Computed values

Within HSE06, Co1 Ga2 Zn1 [#136] is found to have a calculated band gap E$_g$ of 0.00 eV.